Ni<sub>2</sub>Sc<sub>2</sub>SeSn in R3m by PET-OMat-S (machine-learned potential) → heat of formation -0.8 eV/atom
AgLi<sub>3</sub> in I4/mmm by PBEsol → heat of formation -0.1 eV/atom
KLiTa2O6 in R3 by MACE-MPA-0 (machine-learned potential) → heat of formation -2.8 eV/atom
CaMgNH in I41md by PBE+D3(BJ) → heat of formation -0.7 eV/atom
CuAl4 in Ccce by MACE-MPA-0 (machine-learned potential) → heat of formation 0.0 eV/atom
dimanganese phosphide in P-62m by PBEsol (remark: doubtful: it includes the strain energy of another functional's geometry) → heat of formation -0.6 eV/atom
Ba<sub>2</sub>O<sub>6</sub>PbZr in P4/mmm by r²SCAN → heat of formation -2.8 eV/atom
CoCuNbO<sub>4</sub> in P4<sub>1</sub>22 by PBE+U → heat of formation -2.0 eV/atom
AlBNP in Pmm2 by PBEsol → heat of formation -0.4 eV/atom
GeNi<sub>3</sub>RuSi<sub>3</sub> in Pm by r²SCAN (remark: doubtful: it includes the strain energy of another functional's geometry) → heat of formation -0.5 eV/atom
BiKO<sub>4</sub>V in R-3 by PBE+U → heat of formation -2.0 eV/atom
CsCl-type thorium monoantimonide by PBEsol → heat of formation -0.9 eV/atom